Computed values

COOH adsorbed on Mo(110) in the presence of 1.7 preadsorbed ethylbenzene molecules per nm², 1.75 nm² cell, PhEt: ethylbenzene by rev-vdW-DF2 (remark: this method missed its lab check on clean surfaces; the search may have missed a lower arrangement of the layer; the clean surface's cell may differ in width) → ΔΔE_ads vs. clean surface (positive = weaker binding) -0.14 eV
H2 adsorbed on Ru(0001) precovered with 2.9 tmm per nm², 1.02 nm² cell, tmm: trimethylenemethane by optB88-vdW//rev-vdW-DF2 (remark: the same calculation in rev-vdW-DF2 missed its lab check on clean surfaces; an adsorbed state may be short-lived; it may split as it lands) → ΔΔE_ads vs. clean surface (positive = weaker binding) 0.24 eV